* gaseous BMeEt, name: ethyl(methyl)boron: PBE0-D3(BJ)//ωB97X-D3(BJ) (remark: not checked against measurements) ionisation energy (vertical) 7.25 eV, adiabatic electron affinity (AEA) -0.01 eV, VDE (anion) 0.21 eV
* gas-phase reaction MoCl5 + SiH4 → MoHCl4 + SiH3Cl: r2SCAN-D4//PBE0-D3(BJ) (remark: not checked against measurements) ΔrH(298 K) -10.3 kJ mol⁻¹
* HCl adsorbed on β-Si3N4(10-10) with 4.5 NH2 and 4.5 NH per nm², coverage 0.76 per nm², intact: r2SCAN+rVV10 (remark: at best metastable, as a reacted form is lower in r2SCAN+rVV10) net atoms-in-molecules (Bader) charge on the adsorbate 0.00 e, vacuum-level change caused by the adsorbate -0.22 eV
* α-quartz SiO<sub>2</sub>(0001) with a geminal silanol density of 9.7 nm⁻², after 6.3 nm⁻² of surface OH was swapped for F, reaction OH(surface) + HF(g) → F(surface) + H2O(g), lateral cell area of 1.44 nm²: rev-vdW-DF2//r2SCAN+rVV10 (remark: not checked against measurements) cumulative average reaction energy up to this coverage, starting from zero -0.17 eV, avg. reaction energy, initial coverage 3.5 nm⁻², final coverage as stated -0.18 eV
* amorphous mixed oxide of indium, gallium and zinc in the atomic proportions 1:3:2, O atom (bonded to 3 Ga; 3.01 Å from the defect) at an O vacancy (charge +2; the missing O was bonded to 1 In and 2 Ga; nearest metals Ga at 2.3 Å, In at 2.3 Å, Ga at 2.8 Å, Ga at 3.2 Å and Ga at 3.2 Å): LAK on r2SCAN geometries (remark: such values missed their lab check; a learned potential made the glass) ¹⁷O quadrupolar coupling constant C_Q 5.23 MHz
* decomposition step of surface-bound cyclic CH(O)CHCHCHCHCH to cyclic CCHCH(O)CHCHCH plus adsorbed H on Ru(0001): harmonic transition-state theory on r2SCAN+rVV10//rev-vdW-DF2 (remark: the same calculation in rev-vdW-DF2 missed its lab check on barriers) 200 °C forward rate constant, log10(k/s⁻¹) 5.5, 300 °C forward rate constant, log10(k/s⁻¹) 6.9, 400 °C forward rate constant, log10(k/s⁻¹) 7.9, log10 of the reverse rate constant in s⁻¹ at 300 °C, per site at unit coverages 8.2
* tantalum(III) nitride (TaN) [P-6m2, hexagonal], unsupported (0001) film with a thickness of 2.16 nm, made, 15 atomic layers, symmetric Ta termination: PBEsol on rescaled r2SCAN geometries (remark: functionals differ widely on its moments) g(E<sub>F</sub>), electronic density of states per atom at the Fermi level 0.208 states/(eV atom)
* gaseous TaF4(NHtBu), name: (tert-butylamido)tetrafluorotantalum: binary-encounter-Bethe (BEB) theory on Hartree-Fock orbitals with an ωB97M-V threshold (remark: not checked against measurements; Hartree-Fock's electronic state may differ from DFT's) electron-impact ionization rate constant (Maxwellian EEDF, T<sub>e</sub> = 2 eV) 1.5e-16 m³/s, electron-impact ionization rate constant (Maxwellian EEDF, T<sub>e</sub> = 3 eV) 1.6e-15 m³/s, electron-impact ionization rate constant (Maxwellian EEDF, T<sub>e</sub> = 5 eV) 1.4e-14 m³/s, electron-impact ionization rate constant (Maxwellian EEDF, T<sub>e</sub> = 10 eV) 9.2e-14 m³/s
* P at the metal/ceramic-type coincidence boundary joining Ir(111) to the Si-terminated (111) face of 3C-SiC, 0.77 nm² of interface per solute atom, surface cell ratio 4:3, relative rotation 30°, residual SiC strain 1.9% / 1.9%: r2SCAN meta-GGA (remark: not checked against measurements; an idealized interface, with no sites tried inside the SiC; the conductor would break within itself first; includes a transfer of charge that parted faces wouldn't have) E<sub>seg</sub>,FS (solute, bulk Ir substitutional site to SiC fracture surface, negative if bound) -3.19 eV
* gas-phase reaction InCl3 → InCl2 + Cl: ωB97M(2)//PBE0-D3(BJ) (remark: not checked against measurements) BDE at 298 K 360.0 kJ mol⁻¹
* gaseous Ni(MeCp)H⁻, doublet, anion of: hydrido(methylcyclopentadienyl)nickel: ωB97X-D3(BJ) center-to-ligand d<sub>min</sub>(Ni–C) 2.137 angstrom, longest Ni(center)–C(ligand) distance 2.568 angstrom, r(Ni-H) (center to ligand) 1.581 angstrom, H-Ni-MeCp angle 157 degrees
* D024 TiPd<sub>3</sub>, structure optimized with r2SCAN: r2SCAN meta-GGA product of bulk resistivity and electron mean free path for current along a, with constant mean free path 45.4 ×10⁻¹⁶ Ω m², product of bulk resistivity and electron mean free path for current along c, with constant mean free path 27.7 ×10⁻¹⁶ Ω m², ρλ product (constant mean free path, from the direction-averaged conductivity) 37.5 ×10⁻¹⁶ Ω m²
* the aqueous cleavage of the Hf-O bond of HfF3-OSi(OH)3 (a cluster model of a silicate of Hf) by H2O2 (keeping its O-O bond), 3 further explicit waters, etchant at 1 mol/L, a path on which the metal first binds the new group: ωB97M-V/C-PCM//B3LYP-D4 (remark: this method missed its lab check; includes the metal's uptake of water; the metal may hold too few waters; forms with a further bridge, which can be much lower, were left out) ΔG<sub>RC</sub> relative to isolated reactants (T = 25 °C) -119.3 kJ mol⁻¹, Gibbs free energy of the first transition state (Hf-O bond formation) relative to the separated reactants at 25 °C -95.6 kJ mol⁻¹, G<sub>rel</sub> of the 1st intermediate (intact bond, new metal-bound group other than H2O, T = 25 °C, referenced to separated reactants) -107.4 kJ mol⁻¹, Gibbs energy ΔG at 25 °C of transition state 2 (2 hydrogen transfers) referenced to infinitely separated reactants -58.4 kJ mol⁻¹, Gibbs free energy of the second intermediate (bond intact, new non-water ligand on the metal) relative to the separated reactants at 25 °C -95.1 kJ mol⁻¹, free energy of the third transition state (Hf-O bond breaking) with respect to the isolated reactants at 25 °C -45.9 kJ mol⁻¹
* amorphous mixed oxide of indium, gallium and zinc in the atomic proportions 1:1:2, O atom (bonded to 2 In and 2 Zn; 2.92 Å from the defect) at interstitial H (charge -1; as a hydroxyl; nearest metals Zn at 2.5 Å, Zn at 2.5 Å, Zn at 2.6 Å, Ga at 2.7 Å and In at 2.8 Å): r2SCAN meta-GGA (remark: not checked against measurements; a learned potential made the glass; metals trap two of the electrons, and in HSE06 such forms are almost never as stable as charge +1; includes a lasting rearrangement of the glass; without the cell's charged background, about 0.2 eV higher per unit of positive charge; with the core hole its sign may differ) initial-state O 1s core-level binding energy shift relative to the O average in the defect-free film -0.11 eV, ΔE<sub>B</sub>(O 1s, initial state) with respect to the same site in the defect-free cell -0.31 eV
* H-covered Si(001)-2×1, reaction SiCl2(g) + H* → SiHCl2* (insertion in a surface bond) at a surface Si atom, 2.36 nm² slab cell: rev-vdW-DF2//r2SCAN+rVV10 (remark: not checked against measurements) adsorption energy before reaction (negative if bound) -0.56 eV, reaction energy relative to the separated reactants -1.74 eV
* gaseous GaMe(SMe), name: (methanethiolato)(methyl)gallium: ωB97M-V//ωB97X-D3(BJ) E(cation//cation) − E(cation//neutral) -1.04 eV, ΔE for anion relaxation from the neutral equilibrium structure -0.46 eV
* S in place of one Al atom 4.1 Å below the Al/Co-terminated CoAl(110) surface: rev-vdW-DF2 S z-coordinate relative to the top atoms of the clean slab (positive towards vacuum) -4.13 angstrom, off-site displacement of S 0.00 angstrom, S–Co nearest-neighbour distance 2.27 angstrom, Bader charge of the sulfur atom -0.70 e, maximal displacement magnitude among host atoms 0.17 angstrom
* clean (010) face of orthorhombic NiSi (Pnma, shortest axis b), Cl atom (bonded to Zr) of intact adsorbed ZrCl4, at a coverage of 0.89/nm²: RPBE ΔSCF on r2SCAN+rVV10 geometries (remark: not checked against measurements; the thin slab distorts; the surface is metastable, as it has a lower form; a bond of the surface opens) chemical shift of the chlorine 2p3/2 binding energy relative to chlorine bonded to zirconium in ZrCl<sub>4</sub> vapour, corrected by adding the work function of the adsorbate-free surface -3.16 eV
* amorphous InGaZnO4 (cooled at 3 K/ps), O atom (bonded to 1 Ga and 2 Zn; 2.41 Å from the defect) at an O vacancy holding one H (charge -1; as H on metal; the missing O was bonded to 2 In and 1 Ga; nearest metals Ga at 1.5 Å, In at 1.8 Å, In at 2.3 Å, Zn at 3.1 Å and Zn at 3.2 Å): r2SCAN meta-GGA (remark: such values missed their lab check; a learned potential made the glass; it may ionize in a larger cell; metals trap two of the electrons, and in HSE06 such forms are almost never as stable as charge +1) ¹⁷O quadrupolar coupling constant C_Q 4.95 MHz, electric field gradient asymmetry parameter 0.03
* interstitial H in amorphous In-Ga oxide (In:Ga = 1:2), 180-atom sample no. 2: HISS (remark: a learned potential made the glass; not checked against measurements) E<sub>c</sub> − E(+1/-1) between the ground-state sites of the two charge states (q = -1: hydride only) -0.43 eV, +1/-1 transition level depth below the conduction band edge, from the global-minimum site of each charge state 0.02 eV
* P21/c ZrO<sub>2</sub> with 6.25% of the cations replaced by La and 6.25% by Ta, fully relaxed, single Zr<sub>28</sub>La<sub>2</sub>Ta<sub>2</sub>O<sub>64</sub> SQS: r2SCAN meta-GGA direction-averaged clamped-strain static permittivity 21.9, lowest principal static κ at fixed strain 17.6, intermediate principal clamped static permittivity ε^S 22.9, maximum principal value of the clamped static dielectric tensor (constant strain) 25.1
* interfacial Co in the Ru(0001)/Ti(0001) coincidence cell, Γ = 1/1.01 atoms/nm², 16:13 interface supercell, twisted by 13.9°, Ti lattice strained 2.2% and 2.2%: RPBE (remark: the same calculation in r2SCAN missed its lab check; an idealized interface, with no sites tried inside the Ti; the conductor would break within itself first) Rice-Wang ΔW<sub>sep</sub> per solute, solute retained on the cleaved Ru surface (< 0 embrittling) 0.25 eV
* HfCl4 adsorbed on bare AlN(10-10), coverage 1.08 per nm², intact: r2SCAN+rVV10 (remark: not checked against measurements) ΔE<sub>ads</sub> (negative means binding) -5.16 eV
* aqueous-phase Si–N bond breaking by H<sub>2</sub>SO<sub>4</sub> in silicon nitride modeled by the Si(NH<sub>2</sub>)<sub>2</sub>F-NHSiH<sub>3</sub> cluster, associative route in 1 M pre-associated etchant with 3 extra explicit solvent waters: ωB97M-V/SMD//B3LYP-D4 (remark: this method missed its lab check) ΔG<sub>RC</sub> relative to isolated reactants (T = 25 °C) -15.2 kJ mol⁻¹, Gibbs free energy of the first transition state (Si-O bond formation) relative to the separated reactants at 25 °C -3.3 kJ mol⁻¹, G<sub>rel</sub> of the 1st intermediate (adduct, T = 25 °C, referenced to separated reactants) -27.6 kJ mol⁻¹, relative free energy at 25 °C of the adduct formed as the second intermediate, with the sum of the isolated reactants set to zero -39.9 kJ mol⁻¹, G(INT3, adduct) − G(separated reactants) at 25 °C -83.5 kJ mol⁻¹, Gibbs energy of the Si–O bond-forming transition state TS4 referenced to infinitely separated reactants at 25 °C -56.0 kJ mol⁻¹